Simulation summary

According to PBEsol on rescaled r²SCAN geometries, a suspended 1.18 nm diameter [2-1-10]-oriented nanowire of NbSi2 [P6222, no. 180] (36 atoms per unit cell, composition Nb12Si24, T = 300 K, transport along the wire axis) (remark: not checked against measurements; partly reconstructed from the ideal cut; functionals differ widely on its moments; its moments gain little, and may vanish with more k-points) has a ballistic conductance of 2.07 G₀, a ballistic conductance per cross-sectional area of 0.147 ×10¹⁵ S/m², a ratio to the bulk's ballistic conductance per area of 0.409, a ratio to the bulk's conductivity (at the same constant relaxation time) of 0.166 and a share of the ballistic conductance in the majority spin channel of 55 %.